First-principles data

formula  space group  functional  result
MgTlAs  F4̄3m, no. 216  derived from perturbation theory for the dielectric response (r2SCAN)  largest principal refractive index 6.67; mean Born dynamical charge on Tl 3.75 e
ζ-V₂O₅  C2/m, no. 12  derived from perturbation theory for the dielectric response (r2SCAN)  largest principal refractive index 2.49; maximum principal value of the vanadium Born effective charge tensor 7.15 e
Cs2Ni3Se4  Fmmm  derived from perturbation theory for the dielectric response (r2SCAN)  largest principal refractive index 2.86; mean Born dynamical charge on Ni 0.03 e
Ba₂ZrTe₄  Pbam, no. 55  derived from perturbation theory for the dielectric response (r2SCAN)  largest principal refractive index 3.12; maximum principal value of the zirconium Born effective charge tensor 8.49 e
R-Nb₂O₅  -  derived from perturbation theory for the dielectric response (r2SCAN)  largest principal refractive index 2.23; maximum principal value of the niobium Born effective charge tensor 7.40 e
PbBi₂Po₂Te₂  R3̄m, no. 166  derived from perturbation theory for the dielectric response (r2SCAN)  largest principal refractive index 5.99; mean Born dynamical charge on Pb 5.99 e
KSn₂SbTe₄  R3̄m, no. 166  derived from perturbation theory for the dielectric response (r2SCAN)  largest principal refractive index 5.37; mean Born dynamical charge on Sb 7.52 e
HfCl4  P2/c  derived from perturbation theory for the dielectric response (r2SCAN)  largest principal refractive index 1.84; maximum principal value of the hafnium Born effective charge tensor 4.80 e
KScSe₂  R3̄m, no. 166  derived from perturbation theory for the dielectric response (r2SCAN)  largest principal refractive index 2.55; maximum principal value of the scandium Born effective charge tensor 4.40 e
NaTl₂TaTe₄  I4̄2m, no. 121  derived from perturbation theory for the dielectric response (r2SCAN)  largest principal refractive index 3.06; mean Born dynamical charge on Tl 2.32 e
PdPtP₄  P2₁/c, no. 14  derived from perturbation theory for the dielectric response (r2SCAN)  largest principal refractive index 4.98; mean Born dynamical charge on Pd -1.31 e
Zr₃Pd₄As₄  P4̄3m, no. 215  derived from perturbation theory for the dielectric response (r2SCAN)  largest principal refractive index 4.24; mean Born dynamical charge on Pd -2.13 e
CsHf₂Se₃F₃  P3̄, no. 147  derived from perturbation theory for the dielectric response (r2SCAN)  largest principal refractive index 2.64; maximum principal value of the hafnium Born effective charge tensor 6.89 e
KSm₂Sb₃Se₈  Pnma, no. 62  derived from perturbation theory for the dielectric response (r2SCAN)  largest principal refractive index 4.16; mean Born dynamical charge on Sb 5.37 e
ScTeCl  Pmmn, no. 59  derived from perturbation theory for the dielectric response (r2SCAN)  largest principal refractive index 3.02; maximum principal value of the scandium Born effective charge tensor 5.18 e
Tl2PdAs2Se6  P-3  derived from perturbation theory for the dielectric response (r2SCAN)  largest principal refractive index 4.34; mean Born dynamical charge on Pd 0.37 e